First-principles data

compound & symmetry & case & theory & Ir isomer shift δ (vs. Ir metal) [mm/s] \\
\hline
IrBaSi2 & R-3m, rhombohedral & 193Ir Mössbauer effect & DFT-r2SCAN & 0.69 \\
Co3Ir & I4/mmm & 193Ir Mössbauer spectrum & DFT-r2SCAN & 0.73 \\